DFT results

Mn2Co8AlIn5 [P2/m]; SevenNet-0 (machine-learned potential); shear modulus (VRH average): 26.37 GPa; isotropic Young's modulus in the Voigt–Reuss–Hill (VRH) scheme: 74.57 GPa; maximum phonon frequency at Γ (simulation cell): 266.2 cm⁻¹; excess enthalpy over a mechanical mixture of R-3m MnCo₄In₃ and R-3m MnCo₄Al₃: 23.31 meV atom⁻¹; polycrystalline Poisson's ratio ν (Hill average): 0.414; longitudinal wave speed cL in a polycrystal: 4.512 km/s
ZrTiV3Ir [R3m]; PET-MAD-S 1.6 (machine-learned potential); shear modulus (VRH average): 52.69 GPa; isotropic Young's modulus in the Voigt–Reuss–Hill (VRH) scheme: 141.7 GPa; excess enthalpy over a mechanical mixture of R-3m Zr₂V₃Ir and R-3m Ti₂V₃Ir: 11.23 meV atom⁻¹; polycrystalline Poisson's ratio ν (Hill average): 0.344; longitudinal wave speed cL in a polycrystal: 5.136 km/s; polycrystalline shear wave velocity: 2.502 km/s